Simulation summary

Task: estimate the r2SCAN+U shifted to the HSE06 gap result for Mn3 O32 P8 Zn9 (P1̄).
Answer: E_onset (direct absorption, α = 1/μm) 6.16 eV, computed absorption onset energy minus bandgap 1.75 eV, E_onset (direct absorption, α = 10/μm) 7.23 eV, α_direct at λ = 589 nm 0.00 per μm and ideal solar cell efficiency for a 0.5 μm thick absorber with direct absorption only 0.0 %

Q: What does r2SCAN+U+rVV10 shifted to the HSE06 gap give for Cl8 Cr1 Ge2 Tl1 (P3̄)?
A: The E_onset (direct absorption, α = 1/μm) is 3.27 eV, the computed absorption onset energy minus bandgap is 0.20 eV, the E_onset (direct absorption, α = 10/μm) is 4.31 eV, the α_direct at λ = 589 nm is 0.00 per μm and the ideal solar cell efficiency for a 0.5 μm thick absorber with direct absorption only is 1.9 %.

Task: estimate the r2SCAN+U+rVV10 shifted to the HSE06 gap result for alpha-FeC₂O₄·2H₂O.
Answer: E_onset (direct absorption, α = 1/μm) 4.15 eV, computed absorption onset energy minus bandgap 1.33 eV, E_onset (direct absorption, α = 10/μm) 5.72 eV, α_direct at λ = 589 nm 0.00 per μm and ideal solar cell efficiency for a 0.5 μm thick absorber with direct absorption only 0.8 %

Task: estimate the r2SCAN shifted to the HSE06 gap result for Ba1 O11 P2 Ta2 (R3̄m).
Answer: E_onset (direct absorption, α = 1/μm) 4.58 eV, computed absorption onset energy minus bandgap 0.23 eV, E_onset (direct absorption, α = 10/μm) 5.13 eV, α_direct at λ = 589 nm 0.00 per μm and ideal solar cell efficiency for a 0.5 μm thick absorber with direct absorption only 0.0 %

Q: What does r2SCAN shifted to the HSE06 gap give for Ca2 O4 Si1 (C2/c)?
A: The E_onset (direct absorption, α = 1/μm) is 6.74 eV, the computed absorption onset energy minus bandgap is 0.40 eV, the E_onset (direct absorption, α = 10/μm) is 7.48 eV, the α_direct at λ = 589 nm is 0.00 per μm and the ideal solar cell efficiency for a 0.5 μm thick absorber with direct absorption only is 0.0 %.

Q: What does r2SCAN+U shifted to the HSE06 gap give for Co2 Fe1 Ge1 O6 (R3)?
A: The E_onset (direct absorption, α = 1/μm) is 3.07 eV, the computed absorption onset energy minus bandgap is 0.10 eV, the E_onset (direct absorption, α = 10/μm) is 3.29 eV, the α_direct at λ = 589 nm is 0.00 per μm and the ideal solar cell efficiency for a 0.5 μm thick absorber with direct absorption only is 3.6 %.

Q: What does r2SCAN shifted to the HSE06 gap+SOC give for Bi1 Lu1 O3 (R3c)?
A: The E_onset (direct absorption, α = 1/μm) is 3.87 eV, the computed absorption onset energy minus bandgap is 0.12 eV, the E_onset (direct absorption, α = 10/μm) is 3.97 eV, the α_direct at λ = 589 nm is 0.00 per μm and the ideal solar cell efficiency for a 0.5 μm thick absorber with direct absorption only is 0.1 %.

Q: What does r2SCAN+rVV10 shifted to the HSE06 gap give for Cl6 Li2 Se1 (R3̄)?
A: The E_onset (direct absorption, α = 1/μm) is 3.92 eV, the computed absorption onset energy minus bandgap is 0.07 eV, the E_onset (direct absorption, α = 10/μm) is 3.92 eV, the α_direct at λ = 589 nm is 0.00 per μm and the ideal solar cell efficiency for a 0.5 μm thick absorber with direct absorption only is 0.1 %.